Computed values

DFT (PBE) predicts that orthorhombic CaCl2 (Pnnm) (-2.4% biaxial strain in the (010) plane) has a calculated band gap of 5.42 eV. Measurements on unstrained CaCl2 (Pnnm) find a band gap of 10.5 eV (single crystal, XPS and quantum yield).

DFT (PBE) gives Ga4CaO7 (C2/c, monoclinic) (-1% isotropic strain within the (001) plane) a lattice constant a of 13.14 Å, a lattice constant b of 9.130 Å, a lattice constant c of 5.715 Å, a density of 4.303 g/cm³, a mean distance to the nearest neighbour of 1.884 Å and a shortest distance from Ca to its first shell of neighbours of 2.302 Å.

Stillinger-Weber (force field) gives a 2D sheet of MoW2S6 (in-plane uniaxial ε = +2.4%, ⊥ shortest lattice translation) an energy relative to the unstrained cell of 5.618 meV/atom and a uniaxial stress, positive in tension of 2.627 N/m.

DFT-LDA predicts that ZnHgCd4S6 (Cm, monoclinic) has an electron effective mass of 0.07 m_e.